| Formula | Space group | Method | Calculated VBM–CBM gap [eV] | measured |
|---|---|---|---|---|
| SrCdSnS4 | #82 | r2SCAN | 2.1 | SrCdSnS4 (orthorhombic): band gap 2.05 eV |
| BaCaPt | F-43m | PBE | 0.0 | - |